Calculations on MgSb4Te7 (P-3m1) with r2SCAN+rVV10 yield an ab-plane hole mass of 0.17 m_0 and a hole eff. mass (c direction) of 0.34 m_0.